Simulation summary

HfMnIr2 [P4/mmm] | r²SCAN | site magnetic moment (max.): 3.88 μB | net magnetization: 0.00 T | modulus of the electron spin polarization P(EF): 0.0 % | E(lowest non-FM order) − E(FM): -111 meV per magnetic atom
CoScI4F [P-42c] | r2SCAN+U | site magnetic moment (max.): 2.62 μB | net magnetization: 0.00 T | E(lowest non-FM order) − E(FM): -1 meV per magnetic atom
Mn2O(SO4) [I41/amd] | r2SCAN+U | site magnetic moment (max.): 4.15 μB | net magnetization: 0.00 T | E(lowest non-FM order) − E(FM): -64.2 meV per magnetic atom
PbLa2NiO6 [P2_1/c, #14] | r²SCAN | site magnetic moment (max.): 1.60 μB | net magnetization: 0.00 T | E(lowest non-FM order) − E(FM): -18.4 meV per magnetic atom